DFT results

At the r²SCAN+rVV10 on rescaled r²SCAN geometries level, the bound C–vacancy pair, with the vacancy on the W site, in WN (tungsten nitride) (space group Pm3̄m) (C next to 5 W) (remark: not checked against measurements) shows a binding energy E_b between the vacancy and the C interstitial (zero-point vibrations omitted, positive if binding is favourable) of 1.06 eV and an E_b(C–vacancy) for interstitial C (positive = bound, incl. r²SCAN ZPE) of 1.06 eV.
According to DFT (r2SCAN), C trapped at a vacancy of Ru in RuO2 (space group P42/mnm) (C next to 3 O) (remark: not checked against measurements; run without spin, though r2SCAN would give the crystal moments) has a binding energy E_b between the vacancy and the C interstitial (zero-point vibrations omitted, positive if binding is favourable) of 4.23 eV and an E_b of interstitial C to the vacancy (with ZPE, E_b > 0 for attraction) of 4.21 eV.
According to DFT (r2SCAN), the bound C–vacancy pair, with the vacancy on the Si site, in Mo₃Si (molybdenum silicide) (space group Pm3̄n) (C next to 6 Mo) (remark: not checked against measurements) has a binding energy E_b between the vacancy and the C interstitial (zero-point vibrations omitted, positive if binding is favourable) of 2.62 eV and an E_b of interstitial C to the vacancy (with ZPE, E_b > 0 for attraction) of 2.68 eV.
At the r²SCAN+rVV10 on rescaled r²SCAN geometries level, C trapped at a vacancy in Ta (space group P42/mnm) (the lowest of the inequivalent Ta sites, C next to 7 Ta, host Ta displaced off the lattice sites) (remark: not checked against measurements; includes the vacancy's move to another kind of site) shows a binding energy E_b between the vacancy and the C interstitial (zero-point vibrations omitted, positive if binding is favourable) of 0.36 eV and an E_b(C–vacancy) for interstitial C (positive = bound, incl. r²SCAN ZPE) of 0.37 eV.